DFT results

orthorhombic ordered Sn0.5Si0.5PbO4 (space group Cmmm) | GGA-PBEsol | volume: 12 Å³/atom
PNO (space group Cc) | r²SCAN | volume: 13 Å³/atom
hexagonal Ca2SrCl6 (space group P-62m) | GGA-PBEsol | volume: 23 Å³/atom
trigonal RbNaCdF6 (space group P312) | HSE | volume: 20 Å³/atom